MACE-MPA-0+D3(BJ) (machine-learned potential) gives tetragonal Cs2Pb2Br5Cl (No. 139) a VRH shear modulus G of 8.89 GPa, a Hill-averaged Young's modulus of 23.51 GPa, a maximum zone-centre phonon frequency ω_max of the modelled cell of 205.8 cm⁻¹, a Poisson's ratio (Hill) of 0.322, an isotropic aggregate V_P of 2.740 km s⁻¹ and a transverse acoustic velocity v_T in polycrystalline form of 1.404 km s⁻¹.

MACE-MPA-0 (machine-learned potential) predicts that rhombohedral NaLiTaNbO6 (No. 146) has a VRH shear modulus G of 36.11 GPa, a Hill-averaged Young's modulus of 93.25 GPa, a stiffness matrix element C11 of 183.7 GPa, a stiffness matrix element C12 of 85.49 GPa, a stiffness matrix element C13 of 19.62 GPa and a stiffness matrix element C33 of 105.0 GPa.

SevenNet-l3i5+D3(BJ) (machine-learned potential) gives rhombohedral ScInO3 (No. 148) a VRH shear modulus G of 66.59 GPa, a Hill-averaged Young's modulus of 176.2 GPa, a stiffness matrix element C11 of 276.1 GPa, a stiffness matrix element C12 of 145.2 GPa, a stiffness matrix element C13 of 113.3 GPa and a stiffness matrix element C33 of 217.2 GPa.

DFT (LDA) predicts that Y4AsPS3 (P-6m2) has a VRH shear modulus G of 33.79 GPa, a Hill-averaged Young's modulus of 88.17 GPa, a stiffness matrix element C11 of 126.5 GPa, a stiffness matrix element C12 of 69.23 GPa, a stiffness matrix element C13 of 36.28 GPa and a stiffness matrix element C33 of 141.4 GPa.

GFN1-xTB (tight binding) gives monoclinic In2GaAlP4 (No. 8) a VRH shear modulus G of 31.96 GPa, a Hill-averaged Young's modulus of 83.44 GPa, a Poisson's ratio (Hill) of 0.305, a H_V (empirical estimate) of 4.826 GPa, an isotropic aggregate V_P of 5.389 km s⁻¹ and a transverse acoustic velocity v_T in polycrystalline form of 2.853 km s⁻¹.

PET-MAD-S 1.6+D3(BJ) (machine-learned potential) predicts that W2MoSi3Ge3 (C2) has a VRH shear modulus G of 143.5 GPa, a Hill-averaged Young's modulus of 342.6 GPa, a maximum zone-centre phonon frequency ω_max of the modelled cell of 376.1 cm⁻¹ and a mixing enthalpy with respect to C222 W2MoSi6 and C222 W2MoGe6 of 32.34 meV atom⁻¹.

MACE-MPA-0 (machine-learned potential) predicts that rhombohedral ZnCdGeSiO6 (No. 146) has a VRH shear modulus G of 46.08 GPa, a Hill-averaged Young's modulus of 117.0 GPa, a stiffness matrix element C11 of 303.4 GPa, a stiffness matrix element C12 of 119.9 GPa, a stiffness matrix element C13 of 16.27 GPa and a stiffness matrix element C33 of 71.64 GPa.

DFT-PBEsol gives rhombohedral CdZn2In2O6 (No. 160) a VRH shear modulus G of 34.95 GPa, a Hill-averaged Young's modulus of 96.72 GPa, a stiffness matrix element C11 of 196.7 GPa and a stiffness matrix element C12 of 132.8 GPa.

MACE-MPA-0 (machine-learned potential) predicts that monoclinic K2Y2S3O (No. 6) has a VRH shear modulus G of 25.92 GPa, a Hill-averaged Young's modulus of 64.37 GPa, a maximum zone-centre phonon frequency ω_max of the modelled cell of 374.2 cm⁻¹, a mixing enthalpy with respect to R-3m KYS2 and R-3m KYO2 of 52.75 meV atom⁻¹, a Poisson's ratio (Hill) of 0.242 and an isotropic aggregate V_P of 4.921 km s⁻¹.

MACE-MPA-0+D3(BJ) (machine-learned potential) predicts that monoclinic Bi2Sb2Se3Te3 (No. 8) has a VRH shear modulus G of 15.19 GPa and a Hill-averaged Young's modulus of 39.18 GPa.

MACE-MPA-0 (machine-learned potential) predicts that monoclinic Ru3IrO8 (No. 10) has a VRH shear modulus G of 77.41 GPa and a Hill-averaged Young's modulus of 209.5 GPa.

SevenNet-0 (machine-learned potential) predicts that Ti3Nb3Bi2 (R32) has a VRH shear modulus G of 27.49 GPa, a Hill-averaged Young's modulus of 76.41 GPa, a stiffness matrix element C11 of 150.5 GPa, a stiffness matrix element C12 of 96.16 GPa, a stiffness matrix element C13 of 99.33 GPa and a stiffness matrix element C33 of 146.7 GPa.